First-principles data

With rev-vdW-DF2, we obtain for a parallel bilayer of SnSe2 on ZrSe2 in AbC CaB stacking (stacking order: bottom → top, anions: uppercase, in-plane lattices: strained to match) (remark: not checked against measurements) an electrostatic potential step (vacuum above minus below) of 126.6 mV. Calculations on a bilayer of GaSe-type In2SSe (S-In-In-Se from the bottom) on InSe in AbbA CaaC stacking (stacking order: bottom → top, anions: uppercase, in-plane lattices: strained to match) with rev-vdW-DF2 (remark: not checked against measurements) yield an electrostatic potential step (vacuum above minus below) of 139.4 mV, an interlayer shear mode of rigid layers of 13.6 cm-1 and an interlayer breathing mode of rigid layers of 23.8 cm-1. With optB86b-vdW, we obtain for a bilayer of MoSSe (S-Mo-Se from the bottom) on WSe2 in AbA AbA stacking (stacking order: bottom → top, anions: uppercase, in-plane lattices: strained to match) (remark: not checked against measurements) an electrostatic potential step (vacuum above minus below) of 660.8 mV. With optB86b-vdW, we obtain for a parallel bilayer of MoSe2 in AbA BcB stacking (at -2% biaxial strain, sites lettered from the bottom, anions in capitals) (remark: not checked against measurements) an electrostatic potential step (vacuum above minus below) of -44.3 mV, an interlayer shear mode of rigid layers of 17.0 cm-1, an interlayer breathing mode of rigid layers of 28.7 cm-1, a splitting of the top two valence bands at K of 48 meV and a mean electrostatic potential at the upper layer's atoms minus the lower's of -41.4 mV.